Simulation summary

## monoclinic potassium scandium chromium fluoride K4ScCr2F12 (space group Cm, no. 8)
a test of r2SCAN+U's magnetic order (no splitting calculated) results
mean altermagnetic spin-splitting energy calculated with the HSE06 hybrid functional: 0.000 eV

## botallackite (Cu2(OH)3Cl)
a test of r2SCAN+rVV10's magnetic order (no splitting calculated) results
mean altermagnetic spin-splitting energy calculated with the HSE06 hybrid functional: 0.000 eV

## monoclinic potassium molybdenum fluoride KMoF4 (space group C2/c, no. 15)
a study of an altermagnet's splitting in HSE06 (with r2SCAN's k-mesh correction) results
mean altermagnetic spin-splitting energy calculated with the HSE06 hybrid functional: 0.006 eV

## hexagonal barium ruthenium oxide BaRuO3 (space group P63/mmc, no. 194)
a test of r2SCAN's magnetic order (no splitting calculated) results
mean altermagnetic spin-splitting energy calculated with the HSE06 hybrid functional: 0.000 eV